Calculated properties

Crystal, Space group, Method, States at Fermi level with spin-orbit coupling [per eV per atom]
rhombohedral Sc₂SnN, "R-3m, rhombohedral", r2SCAN, 0.27